First-principles data

With optB88-vdW//r2SCAN+rVV10, we obtain for the reaction [C8H17S]* + Mo(CO)6 → [C8H17S]Mo(CO)5* + CO at a full inhibitor layer of 1-octanethiol (bound by OctSH → C8H17S* + ½ H2; 5.6 per nm²) on bare TiN(100) (1.78 nm² cell) (remark: not checked against measurements; from a constrained structure, not a true saddle) a transition-state energy (relative to the separated reactants) of 9.40 eV and an activation barrier (from the adsorbed state) of 9.82 eV.